{"formula": "Ni3As2Se", "sg": "P63/mmc", "xc": "DFT-r2SCAN", "density [g/cm³]": 7.74, "energy above competing phases [meV/atom]": 47, "cohesive energy [eV/atom]": 3.98, "states at Fermi level [per eV per atom]": 0.68}
{"formula": "NaTaO2", "sg": "P-6m2, #187", "xc": "DFT-r2SCAN", "density [g/cm³]": 9.00, "cohesive energy [eV/atom]": 6.11}
{"formula": "Ta2V4O9", "sg": "C2/c", "xc": "r2SCAN+U", "density [g/cm³]": 7.06, "energy above competing phases [meV/atom]": 39}
{"formula": "Cs2RbCuSiTe4", "sg": "Cm, #8", "xc": "DFT-r2SCAN", "density [g/cm³]": 4.21, "energy above competing phases [meV/atom]": 31, "cohesive energy [eV/atom]": 2.99}
{"formula": "BeH2", "sg": "P42/mnm", "measured": "BeH2 (amorphous): density 0.65 g/cm³ (298 K)", "xc": "DFT-r2SCAN", "density [g/cm³]": 1.09, "energy above competing phases [meV/atom]": 155, "cohesive energy [eV/atom]": 2.76}
{"formula": "Bi(IO3)(SO4)", "sg": "P21/c", "xc": "r2SCAN+rVV10", "density [g/cm³]": 6.22, "energy above competing phases [meV/atom]": -22, "cohesive energy [eV/atom]": 3.84}
{"formula": "Pt2ZnGa2Ge", "sg": "Pnma, #62", "xc": "DFT-r2SCAN", "density [g/cm³]": 10.63, "energy above competing phases [meV/atom]": 9, "cohesive energy [eV/atom]": 4.24, "states at Fermi level [per eV per atom]": 0.36}
{"formula": "ordered GeTe0.75Se0.25", "sg": "R-3m, #166", "xc": "r2SCAN+rVV10", "density [g/cm³]": 5.71, "energy above competing phases [meV/atom]": 10, "cohesive energy [eV/atom]": 3.41}
{"formula": "Tl2In4Ga4Te19", "sg": "P-4, #81", "xc": "DFT-r2SCAN", "density [g/cm³]": 5.97, "energy above competing phases [meV/atom]": 19, "cohesive energy [eV/atom]": 2.69}
{"formula": "Th3PaC4", "sg": "R-3m", "xc": "DFT-r2SCAN", "density [g/cm³]": 10.87, "energy above competing phases [meV/atom]": -4, "cohesive energy [eV/atom]": 7.28, "states at Fermi level [per eV per atom]": 0.31}
{"formula": "Ti2WRe", "sg": "Fm-3m", "xc": "DFT-PBEsol", "density [g/cm³]": 12.86, "energy above competing phases [meV/atom]": 119, "states at Fermi level [per eV per atom]": 1.37}
{"formula": "KUS2", "sg": "R-3m, #166", "xc": "DFT-r2SCAN", "density [g/cm³]": 5.21, "energy above competing phases [meV/atom]": -46, "cohesive energy [eV/atom]": 4.87}
{"formula": "CdMn3In8O16", "sg": "P-4m2, #115", "xc": "r2SCAN+U", "density [g/cm³]": 6.42, "energy above competing phases [meV/atom]": 1}
{"formula": "tripotassium orthovanadate", "sg": "P213, #198", "xc": "r2SCAN+U", "density [g/cm³]": 2.73, "energy above competing phases [meV/atom]": 17}
{"formula": "Tl2BiSb", "sg": "Fm-3m", "xc": "DFT-r2SCAN", "density [g/cm³]": 10.25, "energy above competing phases [meV/atom]": 201, "cohesive energy [eV/atom]": 2.08, "states at Fermi level [per eV per atom]": 0.58}
{"formula": "MnIrSn", "sg": "Cmcm", "xc": "DFT-r2SCAN", "density [g/cm³]": 11.76, "energy above competing phases [meV/atom]": 57, "cohesive energy [eV/atom]": 4.83, "states at Fermi level [per eV per atom]": 0.24}
{"formula": "lithium metagermanate", "sg": "C2/m, #12", "measured": "Li2GeO3 (Cmc21): density 3.49 g/cm³ (single crystal)", "xc": "DFT-r2SCAN", "density [g/cm³]": 4.45, "cohesive energy [eV/atom]": 4.73}
{"formula": "Pb2SnTa4O13", "sg": "Cm, #8", "xc": "DFT-PBEsol", "density [g/cm³]": 8.26, "energy above competing phases [meV/atom]": 5}
{"formula": "Ti3Os3SiP2", "sg": "P-62m, #189", "xc": "r2SCAN+rVV10", "density [g/cm³]": 10.65, "energy above competing phases [meV/atom]": -16, "cohesive energy [eV/atom]": 6.77, "states at Fermi level [per eV per atom]": 0.56}
{"formula": "Zn2Mo3O8", "sg": "P63mc, #186", "xc": "r2SCAN+U", "density [g/cm³]": 6.35, "energy above competing phases [meV/atom]": 94}
{"formula": "double perovskite Ba2ScSbO6", "measured": "Ba2ScSbO6 (tetragonal): density 6.54 g/cm³", "xc": "DFT-r2SCAN", "density [g/cm³]": 6.42, "energy above competing phases [meV/atom]": -126, "cohesive energy [eV/atom]": 5.72}
{"formula": "ScTa3C4", "sg": "Pm-3m, #221", "xc": "DFT-r2SCAN", "density [g/cm³]": 11.72, "energy above competing phases [meV/atom]": 24, "cohesive energy [eV/atom]": 8.08, "states at Fermi level [per eV per atom]": 0.25}
{"formula": "HgZnSnS4", "sg": "I-4", "xc": "r2SCAN+rVV10", "density [g/cm³]": 5.09, "energy above competing phases [meV/atom]": 55, "cohesive energy [eV/atom]": 3.11}
{"formula": "CaY4ReIr2AlH24", "sg": "R3m, #160", "xc": "DFT-r2SCAN", "density [g/cm³]": 5.06, "energy above competing phases [meV/atom]": 36, "cohesive energy [eV/atom]": 3.55}
{"formula": "KCoO2", "sg": "P21/c, #14", "measured": "KCoO2 (tetragonal, P4/nmm): density 3.65 g/cm³ (powder, directly measured, not X-ray density)", "xc": "r2SCAN+U+rVV10", "density [g/cm³]": 3.39, "energy above competing phases [meV/atom]": 60}
{"formula": "NaY2InS4", "sg": "R-3m, #166", "xc": "DFT-r2SCAN", "density [g/cm³]": 3.81, "energy above competing phases [meV/atom]": 29, "cohesive energy [eV/atom]": 4.83}
{"formula": "Cs2BiSb", "sg": "P212121, #19", "xc": "r2SCAN+rVV10", "density [g/cm³]": 5.19, "energy above competing phases [meV/atom]": 9, "cohesive energy [eV/atom]": 2.30}
{"formula": "HfSn3S6", "sg": "R3m, #160", "xc": "r2SCAN+rVV10", "density [g/cm³]": 5.11, "energy above competing phases [meV/atom]": 107, "cohesive energy [eV/atom]": 4.36, "states at Fermi level [per eV per atom]": 0.25}
{"formula": "Sr4GeSiB4O14", "sg": "P1", "xc": "DFT-r2SCAN", "density [g/cm³]": 4.14, "energy above competing phases [meV/atom]": 20}
{"formula": "BeGeSe3", "sg": "Cc", "xc": "DFT-r2SCAN", "density [g/cm³]": 4.67, "energy above competing phases [meV/atom]": 74, "cohesive energy [eV/atom]": 3.54}
{"formula": "Ta4MoSe10", "sg": "P-3m1, #164", "xc": "r2SCAN+rVV10", "density [g/cm³]": 8.13, "energy above competing phases [meV/atom]": 58, "cohesive energy [eV/atom]": 5.23, "states at Fermi level [per eV per atom]": 0.46}
{"formula": "Li2LuYFe2H12", "sg": "I-42d, #122", "xc": "DFT-r2SCAN", "density [g/cm³]": 4.71, "energy above competing phases [meV/atom]": 0, "cohesive energy [eV/atom]": 3.25}